HSE06 gives interstitial H near the interface of amorphous Al2O3 on ZnO(11-20) (2.3 Å into the ZnO layer from interface 1, coordination 1 O (q = +1) and 2 Zn (q = -1)) (remark: one site in one model; shallow levels aren't counted) an equilibrium defect charge state across the full band gap of ZnO of 1 e.